DFT results

With rev-vdW-DF2//r2SCAN+rVV10, we obtain for a full inhibitor layer of benzoic acid (bound by PhCOOH + OH* → C7H5O2* + H2O) on OH-terminated amorphous HfO2 (6.7 OH nm⁻²) (grafting density 5.0 molecules/nm², 1.19 nm² simulation cell) (remark: r2SCAN+rVV10 missed its lab check on layers' densities and losses; one patch of a glass that a learned potential made) a mean energy of reaction per molecule of -0.53 eV.